K2InGaSe4 (No. 121), on the lattice of Tl2InGaSe4 by PBEsol => calculated smallest direct gap 2.083 eV
Cs3ZnCl5 (No. 140) by PBEsol => calculated band gap 4.4 eV
CaAgCoAs2 (No. 119), -1.5% biaxial strain in the (001) plane by AM05 => density of states within about 0.4 eV of the Fermi level 0.752 states/eV per atom, largest spin moment on one atom 1.203 μB
AlB2N3 (No. 8), -2.4% biaxial strain in the (001) plane by rev-vdW-DF2 => volume 9 Å³ per atom
Sn4SiGe3 (Cm), -3% biaxial strain in the (001) plane by optB88-vdW => density of states within about 0.2 eV of the Fermi level 0.108 states/eV per atom, energy relative to the unstrained cell 15.83 meV/atom, mean in-plane stress, positive in tension -2.890 GPa
ordered Hf0.5Zr0.5O2 (No. 59), +0.75% biaxial strain in the (001) plane by r²SCAN => volume 11 Å³ per atom
SrMn2Sb2O8 (No. 148) by PBE+U => energy of formation -2.0 eV per atom
SnPt2S6 (No. 162), +2% biaxial strain in the (0001) plane, other dimensions held by GW (G₀W₀@PBE) => calculated smallest direct gap 1.698 eV